Computed values

CCSD(T)//ωB97X-D3(BJ) gives the gas-phase dissociative ionization e⁻ + iBu → Me2C=CH2 + H⁺ + 2 e⁻ (parent molecule: isobutyl radical) (remark: not checked against measurements) a thermodynamic threshold energy at 0 K of 14.86 eV.